We ran Meep, on r²SCAN on NbTa3C4 (Cmmm, orthorhombic) and found that its WGP extinction ratio at 365 nm is 17.9 dB and its WGP transmittance at 365 nm is 70 %.

We ran r²SCAN on Y2MnO8As (I-4m2, tetragonal) and found that its Λ50 at 300 K (phonon BTE, r2SCAN) is 34.5 nm and its four-phonon contribution to the total scattering rate of heat-carrying phonons at 300 K (BTE, r2SCAN) is 6.9 %.

We ran HSE06+D3 on CaK3HP2O8 (C2/m, monoclinic) and found that its magnetic moment per atom is 0.00 Bohr magnetons per atom.

When SnGeO4 (I41md) is calculated with r²SCAN, the average volume per atom is 10.7 A^3/atom.

We ran r²SCAN+U on CrMgBaF7 (P2_1/c, monoclinic) and found that its E_f is -3.68 eV/atom.

When ZnCN2 (I-42d, tetragonal) is calculated with HSE06+D3, the theoretical min. direct gap is 5.31 eV, the ρ is 3.36 g/cc and the E_hull (compound itself excluded from the hull) is -60 meV/atom.

When KGaTe2 (I-42d) is calculated with r²SCANh, the ε_inf is 5.75, the min. optical phonon freq. (Γ point) is 34 cm-1 and the maximum zone-center phonon frequency with LO-TO splitting is 237 cm-1.

We ran r²SCAN+rVV10 on the (021) surface of Sb3Te (Cmcm) and found that its surface energy γ is 0.33 J/m^2.